Computed values

## bare TiN(100), reaction [C6H6N]* + Zr(NMe2)4 → NMe2* + [C6H6N]Zr(NMe2)3 (Zr(NMe2)4 = tetrakis(dimethylamido)zirconium) at a full inhibitor layer of aniline (bound by aniline → C6H6N* + ½ H2; 4.5 per nm²), 1.78 nm² cell
rev-vdW-DF2//r2SCAN+rVV10 results
remark: not checked against measurements; from a constrained structure, not a true saddle
energy of the transition state with respect to the separated reactants: 3.85 eV

## α-cristobalite SiO2(101) surface with 4.9 single silanols/nm², etch step (*O)3ZrF + HCl(g) → (*O)2ZrClF···*OH (HCl adding across the Zr-O back bond; Zr in place of the reacting Si atom), periodic slab with a lateral area of 1.63 nm²
r2SCAN+rVV10 results
remark: this method missed its lab check on barriers
energy of the transition state with respect to the infinitely separated reactants: -0.28 eV
back-reaction barrier: 0.47 eV